formula  case  theory  integrated spin magnetization in the atom's Voronoi volume [electrons]
elemental silicon  nearest-neighbor V_Si–As_Si pair, charge 0, spin 1/2, about Cs symmetry, nucleus: Si with 4 Si at 2.36 Å, 5.92 Å from the atom with the most spin, mean of 2 alike  DD-PBE0 on HSE06 geometries  0.016